DFT results

Calculations on MnFe2Ni (Pmmm) with DFT (PBE) yield a spin polarisation near the Fermi level of -13.04 % and a largest spin moment on one atom of 2.931 μB.